Relaxed structures from a DFT study of the reaction Zn-O + NH3 → Zn-NH2 + H-O of one molecule with one Zn-O bond in amorphous ZnSnO3

They can include metastable forms, forms that only their symmetry keeps from distorting, and reference structures, such as a clean host or a free molecule. Many lattices were held, and may come from another functional. Learned potentials proposed many of the starting structures, and made any amorphous part.

A cell of the film with the gas or its products, at a minimum along the reaction's path (3 H, 1 N, 63 O, 21 Sn and 21 Zn atoms), relaxed in r2SCAN+rVV10:
109
Lattice="10.7481 0.1436 -0.1822 0.1465 10.5261 0.0499 -0.184 0.0464 11.1782" pbc="T T T"
N 5.036 2.445 0.147
Zn 6.253 5.422 0.501
O 1.658 6.632 0.582
Sn 4.811 8.137 0.619
O 10.629 1.38 0.665
O 9.237 3.86 0.702
O 5.939 9.894 0.671
H 4.73 3.183 0.787
O 4.586 6.183 0.946
O 9.22 7.018 0.987
Zn 7.891 8.525 0.964
Sn 2.941 5.134 1.235
Zn 6.244 1.318 1.271
O 2.965 1.133 1.483
O 1.326 3.756 1.461
Sn 0.225 7.705 1.478
O 8.935 10.147 1.476
H 3.894 1.195 1.77
O 1.077 9.405 1.99
O 7.009 4.911 2.134
O 3.956 3.574 2.202
O 3.918 8.471 2.386
Sn 10.341 0.428 2.466
Sn 8.442 3.483 2.459
O 6.709 7.881 2.641
Zn 2.733 10.125 2.782
O 6.817 2.243 2.91
Sn 2.243 2.787 3.004
O 2.881 5.552 3.186
O 9.496 2.074 3.403
O 0.577 7.007 3.371
O 1.255 1.138 3.5
O 4.51 0.29 3.601
O 9.092 5.012 3.633
Sn 7.354 6.212 3.638
Zn 5.206 3.408 3.774
Sn 5.461 9.031 3.783
Sn 2.767 7.273 4.039
O 10.339 9.801 4.123
O 3.453 2.714 4.631
O 0.97 3.739 4.587
O 2.559 9.146 4.562
Zn 7.159 1.363 4.682
O 6.406 4.79 4.698
Sn 0.038 5.566 4.675
O 8.538 7.331 4.81
O 4.803 7.416 4.772
O 7.005 9.861 4.876
Zn 0.081 1.977 5.185
Zn 3.476 0.822 5.261
Sn 8.964 9.274 5.396
O 1.84 6.202 5.527
Zn 1.137 9.574 5.74
O 8.795 0.887 5.801
O 5.901 2.358 5.798
Zn 2.647 4.199 5.751
O 1.564 0.861 6.105
O 10.084 5.673 6.371
O 4.285 4.84 6.602
O 10.596 8.686 6.562
Sn 6.276 4.148 6.652
Zn 4.628 6.781 6.663
Zn 8.477 6.609 6.759
O 4.6 10.451 6.773
Zn 6.483 9.844 6.913
O 10.611 2.64 7.126
O 6.62 6.167 7.128
O 3.197 7.94 7.206
O 8.108 8.746 7.153
Zn 1.451 7.027 7.273
O 8.033 3.582 7.5
Zn 4.925 1.722 7.601
Sn 8.791 1.699 7.638
O 3.08 2.643 7.732
Zn 10.649 4.515 7.788
Sn 1.469 1.487 8.038
O 1.826 5.092 8.004
O 6.913 0.844 8.086
Sn 3.806 9.373 8.39
O 5.523 3.442 8.546
Sn 3.681 4.479 8.639
Sn 9.657 8.652 8.616
O 1.97 10.149 8.65
O 9.951 10.677 8.629
O 5.793 8.781 8.659
O 8.61 6.915 8.938
O 4.621 6.24 8.984
O 0.692 7.51 9.001
Sn 6.532 6.814 9.108
O 4.361 0.57 9.362
O 9.242 2.356 9.602
Zn 7.39 3.236 9.636
O 10.477 4.839 9.761
Zn 1.32 5.888 9.897
Sn 6.363 10.462 9.896
O 1.412 2.063 9.986
O 8.073 9.415 10.079
O 7.132 5.073 10.154
Zn 1.519 8.967 10.203
O 3.39 8.682 10.349
H 5.317 2.88 10.508
O 2.783 4.542 10.477
Sn 9.154 0.416 10.667
Zn 3.176 1.693 10.715
Zn 8.953 5.724 10.729
O 10.492 9.138 10.681
O 7.261 1.424 10.815
O 6.387 7.47 11.047
Sn -0.021 3.05 11.087

A cell of the film after the reaction (3 H, 1 N, 63 O, 21 Sn and 21 Zn atoms), relaxed in r2SCAN+rVV10:
109
Lattice="10.7481 0.1436 -0.1822 0.1465 10.5261 0.0499 -0.184 0.0464 11.1782" pbc="T T T"
N 5.071 2.93 0.031
Zn 5.948 4.727 0.372
H 3.948 0.066 0.577
O 10.615 1.371 0.59
O 1.748 6.61 0.638
Sn 4.807 7.956 0.605
O 3.042 0.433 0.679
O 9.24 3.863 0.695
O 5.867 9.875 0.715
Zn 7.918 8.459 0.943
H 4.898 2.7 1.023
O 4.642 6.015 1.003
O 9.288 7.061 0.957
Sn 2.957 5.012 1.208
Sn 0.304 7.735 1.379
O 1.287 3.764 1.467
O 8.849 10.245 1.529
Zn 6.866 0.735 1.569
O 1.139 9.45 1.922
O 7.005 4.881 2.022
O 3.819 3.334 2.256
Sn 10.44 0.49 2.428
Sn 8.426 3.483 2.436
O 3.904 8.406 2.353
O 6.694 7.908 2.644
Zn 2.877 10.296 2.675
O 6.892 2.148 2.889
O 1.46 1.213 3.235
O 2.814 5.426 3.189
O 9.637 2.146 3.334
Sn 2.061 3.112 3.268
O 0.583 7.042 3.293
Sn 7.304 6.193 3.54
O 4.477 0.304 3.615
O 9.032 5.024 3.604
Zn 5.066 3.341 3.846
Sn 5.384 9.014 3.79
Sn 2.703 7.254 3.929
O 10.358 9.873 4.077
Sn 10.606 5.902 4.52
O 2.573 9.146 4.464
O 6.34 4.8 4.628
Zn 7.098 1.347 4.71
O 0.761 3.85 4.698
O 8.635 7.319 4.707
O 4.748 7.367 4.719
O 3.296 2.856 4.846
O 6.977 9.836 4.871
Zn 10.641 2.177 5.11
Zn 3.446 0.901 5.281
Sn 8.981 9.293 5.353
O 1.738 6.303 5.473
O 8.789 0.95 5.745
O 5.816 2.384 5.709
Zn 1.181 9.59 5.651
Zn 2.463 4.345 5.962
O 1.476 0.917 6.065
O 9.994 5.72 6.408
O 10.624 8.769 6.512
Sn 6.231 4.18 6.587
O 4.271 4.889 6.625
Zn 4.626 6.82 6.612
Zn 8.421 6.691 6.806
O 4.538 10.455 6.802
Zn 6.434 9.788 6.925
O 6.571 6.202 7.134
O 8.139 8.77 7.115
O 10.565 2.676 7.165
Zn 1.473 7.05 7.249
O 3.214 7.942 7.235
O 7.999 3.585 7.383
Zn 4.937 1.69 7.637
Sn 8.739 1.708 7.618
Zn 10.622 4.587 7.811
O 1.848 4.982 7.832
O 3.123 2.567 7.925
Sn 1.429 1.498 8.034
O 6.895 0.821 8.081
O 9.78 0.187 8.543
O 5.551 3.454 8.465
Sn 3.738 9.356 8.483
Sn 3.697 4.478 8.648
Sn 9.759 8.667 8.613
O 5.764 8.771 8.653
O 1.944 10.209 8.783
O 0.631 7.386 8.902
O 8.578 6.98 8.955
O 4.602 6.203 9.128
Sn 6.511 6.793 9.161
O 4.389 0.578 9.41
Zn 7.334 3.319 9.492
O 9.124 2.382 9.587
O 10.454 4.884 9.764
Sn 6.343 10.396 9.92
O 1.35 2.115 9.978
Zn 1.302 5.992 9.953
O 8.101 9.423 10.109
O 7.125 5.09 10.171
O 2.648 4.573 10.412
O 3.349 8.618 10.399
Sn 9.12 0.459 10.604
Zn 3.255 2.021 10.564
O 10.61 9.241 10.627
Zn 8.898 5.732 10.755
Zn 1.743 9.807 10.811
O 7.171 1.383 10.875
H 5.653 2.374 10.908
O 6.397 7.528 11.035
Sn -0.045 3.094 11.077

A cell of the film after the gas was taken out (63 O, 21 Sn and 21 Zn atoms), relaxed in r2SCAN+rVV10:
105
Lattice="10.7481 0.1436 -0.1822 0.1465 10.5261 0.0499 -0.184 0.0464 11.1782" pbc="T T T"
O 6.515 1.76 0.005
Zn 6.299 5.429 0.582
O 1.663 6.512 0.59
Sn 4.798 8.102 0.612
O 10.741 1.32 0.667
O 9.263 3.876 0.837
O 5.858 9.829 0.824
O 4.581 6.157 0.868
O 9.187 7.01 1.044
Zn 7.873 8.57 1.005
Sn 3.016 5.029 1.2
O 3.346 0.95 1.312
O 1.463 3.606 1.442
Sn 0.238 7.604 1.487
O 8.975 10.196 1.493
Zn 5.478 1.243 1.687
O 4.271 3.442 1.817
O 1.092 9.322 1.954
O 6.97 4.847 2.224
O 3.941 8.361 2.413
Sn 10.41 0.387 2.487
Sn 8.417 3.382 2.545
Sn 2.653 2.408 2.566
O 6.751 7.844 2.692
Zn 2.813 10.026 2.69
O 6.78 2.234 3.042
O 3.139 5.408 3.213
O 0.687 6.849 3.314
O 1.416 1.078 3.362
O 9.601 2.029 3.429
Zn 5.31 3.682 3.528
O 4.626 0.271 3.556
O 9.096 4.955 3.695
Sn 7.436 6.202 3.673
Sn 5.481 8.965 3.833
Sn 2.812 7.202 3.98
O 10.378 9.805 4.165
O 3.572 2.727 4.329
O 2.589 9.093 4.486
O 6.407 4.832 4.741
Zn 6.998 1.338 4.796
O 0.952 3.822 4.822
Sn 0.015 5.58 4.766
O 8.653 7.341 4.809
O 4.799 7.374 4.816
Zn 0.29 2.045 5.049
O 6.965 9.794 4.962
Zn 3.661 0.98 5.278
Zn 2.787 4.296 5.322
Sn 8.965 9.331 5.436
O 1.866 6.257 5.507
Zn 1.238 9.546 5.727
O 8.605 0.842 5.933
O 5.773 2.322 5.933
O 1.6 0.892 6.05
O 10.112 5.823 6.486
O 4.217 4.817 6.553
O 10.617 8.778 6.593
Sn 6.234 4.144 6.674
Zn 4.556 6.775 6.713
Zn 8.419 6.614 6.774
O 4.6 10.473 6.82
Zn 6.503 9.863 7.076
O 10.516 2.596 7.245
O 6.593 6.178 7.163
O 3.139 8.005 7.198
O 8.109 8.719 7.183
Zn 1.46 6.973 7.284
O 8.039 3.616 7.391
Zn 4.902 1.737 7.712
Sn 8.675 1.738 7.749
O 3.062 2.594 7.803
Zn 10.603 4.486 7.764
Sn 1.421 1.489 7.987
O 1.758 5.103 8.076
O 6.82 0.902 8.283
Sn 3.799 9.387 8.412
Sn 9.701 8.626 8.548
O 5.472 3.507 8.569
Sn 3.616 4.463 8.593
O 1.96 10.185 8.709
O 9.913 10.664 8.675
O 5.762 8.849 8.771
O 4.56 6.272 8.903
O 8.566 6.99 9.039
O 0.686 7.454 9.005
Sn 6.479 6.838 9.139
O 4.254 0.619 9.466
O 8.873 2.217 9.843
O 10.388 4.776 9.782
O 1.249 2.057 9.949
Zn 6.962 3.175 9.948
Zn 1.278 5.788 9.92
O 7.104 5.084 10.181
Zn 1.502 8.862 10.179
Sn 6.252 10.645 10.151
O 7.94 9.598 10.253
O 3.363 8.699 10.376
O 2.814 4.435 10.459
Sn 9.283 0.308 10.694
Zn 2.879 1.322 10.651
Zn 8.906 5.736 10.732
O 10.461 9.03 10.664
Sn -0.107 3.031 11.143
O 6.395 7.461 11.087

A cell of the film with the gas or its products, at a minimum along the reaction's path (3 H, 1 N, 63 O, 21 Sn and 21 Zn atoms), relaxed in r2SCAN+rVV10:
109
Lattice="10.7481 0.1436 -0.1822 0.1465 10.5261 0.0499 -0.184 0.0464 11.1782" pbc="T T T"
O 6.512 1.895 -0.012
O 6.558 7.516 -0.032
N 2.097 10.394 0.043
H 3.092 10.487 0.211
Zn 6.156 5.461 0.597
O 1.558 6.49 0.583
Sn 4.76 8.242 0.603
O 10.627 1.434 0.735
O 5.805 9.967 0.824
O 9.308 3.989 0.895
O 4.508 6.312 0.868
H 1.637 10.207 0.935
Zn 7.826 8.673 1.051
Sn 3.012 5.131 1.226
O 9.102 7.061 1.235
O 3.631 1.342 1.313
O 1.537 3.657 1.383
Sn 0.18 7.649 1.551
O 8.921 10.293 1.607
Zn 5.573 1.415 1.716
O 4.336 3.73 2.028
O 7.037 4.98 2.194
O 0.988 9.34 2.178
O 3.88 8.523 2.416
Sn 10.378 0.503 2.581
Sn 2.741 2.56 2.645
Sn 8.421 3.502 2.583
O 6.718 7.967 2.706
Zn 2.789 10.119 2.932
O 6.792 2.338 3.066
O 2.99 5.56 3.196
O 1.479 1.158 3.256
O 0.622 6.941 3.416
O 9.593 2.157 3.495
Sn 7.513 6.335 3.608
O 4.527 0.33 3.667
Zn 5.311 3.784 3.744
O 9.128 5.04 3.753
Sn 5.459 9.055 3.854
Sn 2.76 7.277 4.077
O 10.415 10.044 4.322
O 3.581 2.813 4.452
O 2.531 9.145 4.647
Zn 7.018 1.433 4.813
O 6.501 4.994 4.767
Sn 0.061 5.607 4.843
O 4.778 7.458 4.813
O 8.638 7.493 4.804
O 0.943 3.832 4.945
O 6.962 9.919 4.971
Zn 0.095 2.129 5.243
Zn 3.504 0.997 5.306
Sn 8.96 9.452 5.47
O 1.876 6.266 5.61
Zn 2.735 4.176 5.659
O 5.883 2.516 5.927
O 8.614 0.966 5.985
O 1.571 1.056 6.037
Zn 1.256 9.652 5.974
O 10.085 5.906 6.544
O 4.286 4.952 6.587
Sn 6.32 4.309 6.707
Zn 8.415 6.803 6.708
Zn 4.623 6.898 6.719
O 10.544 8.863 6.655
O 4.458 0.092 6.787
Zn 6.486 9.98 7.08
O 6.641 6.312 7.209
O 3.194 8.089 7.203
O 8.071 8.826 7.217
O 10.503 2.65 7.29
Zn 1.565 7.008 7.375
O 8.121 3.727 7.506
Zn 4.915 1.88 7.642
O 3.069 2.822 7.649
Sn 8.684 1.766 7.831
Zn 10.021 4.517 7.848
Sn 1.494 1.661 8.017
O 6.814 1.013 8.289
O 1.874 5.262 8.349
Sn 3.802 9.509 8.415
O 1.926 10.25 8.418
O 5.54 3.589 8.546
Sn 3.731 4.622 8.648
Sn 9.654 8.711 8.601
O 9.758 0.194 8.744
O 5.778 9.007 8.781
O 4.645 6.388 8.933
O 0.666 7.6 9
O 8.571 7.084 9.128
Sn 6.517 6.99 9.203
O 4.187 0.821 9.477
O 10.269 4.866 9.803
O 8.876 2.297 9.889
Zn 1.067 5.942 9.934
O 1.325 2.301 9.952
Zn 6.996 3.295 9.951
Sn 6.034 0.255 10.1
Zn 1.498 8.967 10.07
O 7.074 5.19 10.245
O 3.441 8.543 10.201
O 7.854 9.718 10.316
O 3.387 4.171 10.601
Zn 3.342 2.237 10.72
Sn 9.223 0.341 10.798
H 1.445 0.812 10.804
O 10.324 9.002 10.771
Zn 8.827 5.809 10.913
Sn -0.128 3.109 11.148

A cell of the film with the gas or its products, at a minimum along the reaction's path (3 H, 1 N, 63 O, 21 Sn and 21 Zn atoms), relaxed in r2SCAN+rVV10:
109
Lattice="10.7481 0.1436 -0.1822 0.1465 10.5261 0.0499 -0.184 0.0464 11.1782" pbc="T T T"
O 6.511 7.556 -0.057
O 6.493 1.892 -0.014
H 1.581 0.384 0.463
Sn 4.671 8.249 0.548
N 2.459 10.192 0.471
Zn 6.206 5.555 0.613
O 1.546 6.48 0.59
O 10.69 1.378 0.684
O 4.495 6.3 0.813
O 5.679 9.993 0.77
O 9.311 3.971 0.879
Zn 7.802 8.691 1.028
H 3.34 0.679 1.115
O 3.706 1.601 1.242
Sn 3.02 5.12 1.238
O 9.044 7.041 1.163
O 1.524 3.653 1.395
Sn 0.124 7.553 1.571
O 8.816 10.398 1.581
Zn 5.655 1.385 1.76
O 4.278 3.749 2.171
O 7.05 5.011 2.195
O 0.752 9.272 2.185
O 3.925 8.405 2.436
Sn 10.328 0.517 2.554
Sn 8.424 3.534 2.582
Zn 2.584 9.883 2.576
O 6.76 7.986 2.701
Sn 2.651 2.626 2.769
O 6.821 2.358 3.087
O 1.528 1.052 3.162
O 2.893 5.572 3.187
O 4.611 0.356 3.503
O 9.64 2.202 3.456
O 0.567 6.933 3.458
Sn 7.492 6.341 3.644
O 9.128 5.051 3.768
Sn 5.459 9.066 3.8
Zn 5.295 3.685 3.865
Sn 2.8 7.267 4.12
O 10.354 10.098 4.327
O 3.549 2.691 4.545
O 2.544 9.199 4.525
Zn 7.013 1.426 4.82
O 6.491 4.994 4.779
Sn 0.111 5.533 4.831
O 4.798 7.491 4.835
O 8.582 7.513 4.841
O 0.964 3.735 4.91
O 6.932 9.93 5.002
Zn 3.381 0.751 5.148
Zn -0.024 2.077 5.336
Sn 8.927 9.454 5.487
O 1.889 6.236 5.62
Zn 2.713 4.025 5.794
Zn 1.193 9.594 5.83
O 5.892 2.563 5.894
O 8.641 1.013 5.963
O 1.5 0.972 6.068
O 10.112 5.874 6.523
O 4.282 4.943 6.58
O 10.548 8.826 6.629
O 4.391 0.088 6.742
Sn 6.325 4.337 6.728
Zn 8.457 6.806 6.729
Zn 4.591 6.899 6.729
O 3.13 8.124 7.101
Zn 6.44 9.964 7.07
O 6.665 6.331 7.201
O 10.487 2.648 7.295
O 8.082 8.862 7.25
Zn 1.514 7.03 7.366
Zn 4.854 1.886 7.538
O 8.115 3.743 7.528
O 3.002 2.825 7.638
Sn 8.645 1.776 7.835
Zn 10.039 4.516 7.856
Sn 1.451 1.602 8.036
O 6.769 1.023 8.249
O 1.87 5.277 8.334
Sn 3.732 9.49 8.374
O 5.503 3.571 8.537
Sn 3.726 4.649 8.643
Sn 9.699 8.724 8.606
O 1.883 10.246 8.62
O 9.724 0.218 8.719
O 5.729 9.021 8.745
O 4.653 6.415 8.855
O 0.706 7.64 9.033
O 8.585 7.09 9.104
Sn 6.521 7.03 9.179
O 4.148 0.832 9.437
O 10.294 4.851 9.8
O 8.85 2.303 9.894
Zn 1.076 5.963 9.927
O 1.317 2.256 9.96
Zn 6.95 3.31 9.965
Sn 5.99 0.274 10.068
O 3.398 8.451 10.104
O 7.048 5.211 10.217
Zn 1.483 9.004 10.309
O 7.804 9.733 10.309
Zn 3.26 2.282 10.556
O 3.366 4.204 10.595
O 10.294 9.03 10.742
Sn 9.183 0.357 10.78
Zn 8.828 5.78 10.847
H 2.931 10.562 10.933
Sn -0.117 3.083 11.144

A cell of the film after the reaction (3 H, 1 N, 63 O, 21 Sn and 21 Zn atoms), relaxed in r2SCAN+rVV10:
109
Lattice="10.7481 0.1436 -0.1822 0.1465 10.5261 0.0499 -0.184 0.0464 11.1782" pbc="T T T"
O 6.488 7.54 -0.052
H 1.593 0.414 0.522
Sn 4.608 8.158 0.499
N 2.391 10.154 0.514
Zn 6.241 5.569 0.598
O 1.539 6.356 0.634
O 10.669 1.357 0.682
O 5.487 9.962 0.675
O 4.473 6.199 0.757
O 9.409 4.015 0.918
Zn 7.806 8.678 1.03
H 4.365 0.51 1.057
O 3.98 1.462 1.11
O 9.031 7.025 1.149
Sn 3.034 4.999 1.27
O 1.683 3.439 1.397
Zn 5.778 2.35 1.469
Sn 0.123 7.492 1.558
O 8.792 10.394 1.569
O 4.427 3.642 2.156
O 7.097 5.048 2.174
O 0.682 9.207 2.207
O 3.906 8.308 2.401
Sn 10.307 0.493 2.537
Zn 2.557 9.812 2.511
Sn 8.512 3.603 2.622
Sn 2.874 2.29 2.665
O 6.733 8.034 2.685
O 6.884 2.471 3.085
O 1.501 0.989 3.18
O 3.068 5.45 3.23
O 9.658 2.194 3.448
O 0.643 6.777 3.392
O 4.317 0.314 3.544
Sn 7.424 6.382 3.648
Sn 5.383 9.109 3.749
O 9.089 5.101 3.84
Zn 5.197 3.726 4.018
Sn 2.812 7.18 4.081
O 10.297 10.085 4.311
O 3.481 2.694 4.517
O 2.462 9.081 4.476
Zn 7.004 1.461 4.761
O 6.455 5.032 4.792
O 4.817 7.497 4.802
O 8.551 7.534 4.828
Sn 0.074 5.557 4.895
O 6.862 9.984 4.939
O 0.863 3.761 5.079
Zn 3.272 0.712 5.197
Zn -0.023 2.057 5.302
Sn 8.858 9.477 5.468
O 1.878 6.229 5.626
O 5.866 2.587 5.847
Zn 2.664 4.035 5.763
Zn 1.136 9.521 5.76
O 8.594 1.023 5.94
O 1.443 0.914 6.053
O 4.255 4.93 6.565
O 10.066 5.9 6.576
O 10.483 8.829 6.606
Sn 6.305 4.34 6.732
Zn 8.416 6.83 6.72
Zn 4.605 6.884 6.691
O 4.505 10.598 6.792
Zn 6.389 9.964 7.048
O 3.159 8.102 7.088
O 6.635 6.33 7.198
O 8.023 8.872 7.227
O 10.453 2.626 7.295
Zn 1.573 7.007 7.394
Zn 4.821 1.871 7.506
O 2.971 2.8 7.614
O 8.066 3.725 7.611
Sn 8.639 1.74 7.824
Zn 10.051 4.496 7.86
Sn 1.42 1.578 8.004
O 6.754 1.009 8.234
O 1.864 5.256 8.359
Sn 3.706 9.467 8.382
O 5.476 3.55 8.495
Sn 9.694 8.697 8.57
O 1.856 10.227 8.591
O 9.687 0.182 8.708
Sn 3.712 4.615 8.653
O 5.702 9.001 8.747
O 4.646 6.375 8.874
O 0.707 7.634 9.018
O 8.564 7.092 9.083
Sn 6.503 7.032 9.175
O 4.134 0.807 9.381
Zn 7.052 3.346 9.765
O 10.313 4.833 9.803
O 1.289 2.209 9.933
O 8.907 2.292 9.88
Zn 1.086 5.979 9.944
Sn 5.955 0.261 10.058
O 3.313 8.393 10.078
O 7.064 5.214 10.198
Zn 1.433 9.081 10.292
O 7.755 9.731 10.34
Zn 3.189 2.17 10.508
O 3.385 4.093 10.598
O 10.253 8.996 10.716
Sn 9.164 0.336 10.773
Zn 8.843 5.772 10.825
O 6.403 1.994 11.001
Sn -0.091 3.056 11.148
H 2.993 10.535 11.147

A cell of the film with the gas or its products, at a minimum along the reaction's path (3 H, 1 N, 63 O, 21 Sn and 21 Zn atoms), relaxed in r2SCAN+rVV10:
109
Lattice="10.7481 0.1436 -0.1822 0.1465 10.5261 0.0499 -0.184 0.0464 11.1782" pbc="T T T"
O 6.385 1.87 -0.076
Sn 0.139 3.111 0.087
Zn 8.691 5.509 0.303
Zn 5.753 4.623 0.54
O 1.806 6.698 0.52
Sn 4.848 8.116 0.583
O 0.131 1.197 0.717
O 5.866 9.908 0.776
O 9.128 3.49 0.876
O 4.622 6.172 0.862
Zn 7.833 8.762 0.963
O 3.427 1.101 1.13
Sn 2.995 5.163 1.23
O 9.073 7.175 1.361
Sn 0.213 7.634 1.404
O 8.937 10.439 1.443
O 1.593 3.673 1.486
Zn 5.536 1.213 1.654
O 4.429 3.604 1.903
O 7.185 4.932 1.925
O 1.079 9.358 1.884
Sn 10.453 0.474 2.416
O 3.92 8.418 2.361
Sn 2.795 2.405 2.491
Zn 2.807 10.083 2.518
O 6.647 7.974 2.618
Sn 8.387 3.362 2.669
O 6.766 2.234 3.059
O 3.083 5.496 3.244
O 0.735 6.904 3.223
O 1.474 1.129 3.256
Sn 7.493 6.31 3.374
O 4.556 0.366 3.473
O 9.707 2.095 3.468
O 9.149 5.028 3.604
Zn 5.275 3.575 3.729
Sn 5.414 9.052 3.812
Sn 2.805 7.327 3.965
O 10.371 9.826 4.045
O 3.42 2.818 4.32
O 2.583 9.231 4.421
O 6.436 4.977 4.545
Sn 10.723 5.926 4.528
O 8.626 7.424 4.642
O 4.739 7.493 4.84
Zn 6.948 1.37 4.851
O 6.905 9.85 4.919
Zn 0.275 2.138 5.123
Zn 3.531 0.981 5.214
Zn 2.765 4.458 5.226
O 0.826 4.007 5.269
Sn 8.949 9.389 5.325
O 1.854 6.411 5.499
Zn 1.2 9.67 5.642
O 5.594 2.476 5.69
O 8.589 0.836 5.829
O 1.645 0.97 6.038
O 10.147 6.158 6.403
Sn 6.19 4.263 6.489
O 4.185 4.95 6.503
O 10.589 8.945 6.536
Zn 8.35 6.759 6.597
O 7.977 3.43 6.745
Zn 4.534 6.907 6.747
O 4.565 10.555 6.777
Zn 6.441 9.863 7.037
O 10.518 2.531 7.098
O 8.082 8.768 7.078
O 6.631 6.191 7.18
Zn 1.407 7.182 7.246
O 3.118 8.127 7.226
Zn 0.271 4.38 7.395
Sn 8.662 1.742 7.625
Zn 4.879 1.823 7.572
H 8.769 4.465 7.715
O 3.041 2.728 7.765
Sn 1.426 1.568 8.018
O 6.788 0.972 8.161
O 1.808 5.257 8.321
O 5.564 3.58 8.39
N 9.452 4.74 8.448
Sn 3.758 9.518 8.443
Sn 9.623 8.731 8.508
O 9.757 0.215 8.6
Sn 3.687 4.545 8.587
O 1.901 10.28 8.746
H 9.224 5.68 8.798
O 5.723 8.953 8.756
O 4.579 6.351 8.888
O 0.629 7.625 8.956
O 8.507 7.163 9.096
H 9.272 4.082 9.194
Sn 6.506 6.831 9.227
O 4.217 0.795 9.389
O 8.799 2.315 9.691
Zn 6.95 3.185 9.84
O 1.262 2.453 9.878
Zn 0.913 5.972 9.896
Sn 6.039 0.198 10.018
Zn 1.486 8.99 10.244
O 7.916 9.762 10.205
O 6.968 5.068 10.316
O 3.368 8.774 10.383
Sn 9.264 0.447 10.647
Zn 3.178 2.071 10.564
O 3.524 4.078 10.592
O 10.389 9.078 10.669
O 10.395 5.235 10.808
O 6.437 7.596 11.063

A cell of the film after the reaction (3 H, 1 N, 63 O, 21 Sn and 21 Zn atoms), relaxed in r2SCAN+rVV10:
109
Lattice="10.7481 0.1436 -0.1822 0.1465 10.5261 0.0499 -0.184 0.0464 11.1782" pbc="T T T"
O 10.52 6.028 0.063
Zn 5.729 4.564 0.442
Zn 8.591 5.656 0.365
O 2.08 6.817 0.648
Sn 4.839 8.1 0.597
O 0.077 1.283 0.674
O 5.879 9.904 0.734
O 9.227 3.678 0.775
O 4.74 6.158 0.951
Zn 7.768 8.842 1.031
O 3.425 1.099 1.155
O 1.616 3.744 1.356
Sn 3.081 5.229 1.387
Sn 0.146 7.477 1.428
O 8.865 10.525 1.404
Zn 5.523 1.17 1.651
O 8.893 7.308 1.699
O 4.37 3.627 1.947
O 7.178 4.919 1.862
O 0.976 9.292 1.86
Sn 10.412 0.454 2.376
O 3.875 8.426 2.37
Zn 2.739 10.041 2.434
Sn 2.736 2.426 2.477
Sn 8.406 3.368 2.534
O 6.566 7.977 2.66
O 6.778 2.233 2.968
O 1.452 1.093 3.201
Sn 7.612 6.368 3.279
O 0.716 6.852 3.283
O 9.672 2.09 3.397
O 3.106 5.508 3.392
O 4.598 0.347 3.481
O 9.154 4.987 3.542
Zn 5.32 3.562 3.711
Sn 5.352 9.021 3.842
Sn 2.692 7.335 4.069
O 10.325 9.856 4.056
O 3.461 2.708 4.311
O 2.52 9.273 4.433
O 6.484 5.026 4.492
Sn 10.676 5.823 4.59
Zn 6.955 1.322 4.73
O 8.706 7.35 4.743
O 4.631 7.513 4.888
O 6.908 9.82 4.92
O 0.915 3.937 4.957
Zn 3.379 0.816 5.12
Zn 0.248 2.143 5.066
Zn 2.788 4.359 5.226
Sn 8.931 9.353 5.344
O 1.681 6.435 5.621
O 5.769 2.564 5.651
Zn 1.114 9.634 5.675
O 8.611 0.886 5.791
O 1.537 0.945 6.029
Sn 6.176 4.38 6.421
O 9.858 5.558 6.415
O 4.149 4.985 6.488
O 10.556 8.795 6.536
H 8.805 4.197 6.662
O 4.525 10.584 6.731
Zn 8.396 6.769 6.753
Zn 4.556 6.938 6.782
O 8.053 3.622 6.979
Zn 6.408 9.869 7.001
O 10.516 2.616 7.144
O 6.563 6.274 7.136
O 8.08 8.832 7.121
O 3.146 8.166 7.226
Zn 4.878 1.856 7.436
Zn 1.505 7.194 7.373
Sn 8.682 1.677 7.622
O 3.027 2.778 7.653
Zn 0.276 4.411 7.769
Sn 1.443 1.585 8
O 6.766 0.986 8.065
O 5.595 3.595 8.289
O 1.851 5.311 8.521
Sn 3.756 9.557 8.454
O 9.817 0.212 8.561
Sn 3.728 4.53 8.594
Sn 9.619 8.719 8.573
O 5.715 8.968 8.731
O 1.898 10.292 8.735
O 4.577 6.357 8.912
O 8.537 7.029 8.909
H 9.168 3.945 9.043
O 0.663 7.662 9.002
Sn 6.51 6.839 9.214
O 4.238 0.827 9.334
N 9.993 4.493 9.277
H 9.622 5.421 9.511
O 8.642 2.211 9.633
Zn 6.905 3.201 9.788
O 1.39 2.407 9.882
Sn 6.057 0.215 9.967
Zn 1.091 6.152 10.13
O 7.928 9.755 10.126
O 6.993 5.084 10.261
Zn 1.474 9.087 10.322
O 3.372 8.829 10.4
Sn 9.256 0.459 10.624
Zn 3.266 2.066 10.584
O 3.744 4.025 10.575
O 10.343 9.094 10.656
O 6.467 7.618 11.044
O 6.158 1.931 11.076
Sn -0.018 3.255 11.113
